Simulation summary

SrLaPd4As4 (C2/m), (010) surface, 4.3 Å film by PBE => density of states within about 0.2 eV of the Fermi level 0.405 states/eV per atom
γ-TiCu (P4/nmm), (101) surface, 13.8 Å film by r2SCAN => density of states within about 0.2 eV of the Fermi level 0.711 states/eV per atom
ordered Hf0.5Ti0.5Ge (No. 38) by PBE => density of states within about 0.2 eV of the Fermi level 0.464 states/eV per atom, mean Fermi velocity 4.107 10⁵ m/s
Co2 Fe3 Ni1(100) (No. 65), 3.9 Å film by PBE => density of states within about 0.2 eV of the Fermi level 0.882 states/eV per atom, spin polarisation near the Fermi level -67.23 %, largest spin moment on one atom 2.923 μB
Ti2GeSi3 (C2) by PBE => density of states within about 0.2 eV of the Fermi level 0.365 states/eV per atom
nickel monosilicide(010) (No. 59), 11.4 Å film by PBEsol => density of states within about 0.2 eV of the Fermi level 0.358 states/eV per atom
MoSi2-type Au2Al by PBE => density of states within about 0.2 eV of the Fermi level 0.239 states/eV per atom, mean Fermi velocity 11.55 10⁵ m/s
PtCoSi4 (R-3m), (11-20) surface, 5.8 Å film by PBEsol => density of states within about 0.2 eV of the Fermi level 0.464 states/eV per atom
Mo1 Pt1 S3 Se1 (No. 6) by LDA => density of states within about 0.2 eV of the Fermi level 0.352 states/eV per atom, largest spin moment on one atom 0.000 μB
C1 Hf1 N1 Nb1(11-20) (No. 187), 5.6 Å film by PBEsol => density of states within about 0.2 eV of the Fermi level 0.356 states/eV per atom
tantalum(IV) carbide, (110)-oriented slab, about 8 Å thick by PW91 => density of states within about 0.2 eV of the Fermi level 0.342 states/eV per atom
Co1 Pd1(10-10) (No. 164), 9.1 Å film by PBE+rVV10L => density of states within about 0.2 eV of the Fermi level 1.030 states/eV per atom, spin polarisation near the Fermi level -63.35 %, largest spin moment on one atom 1.895 μB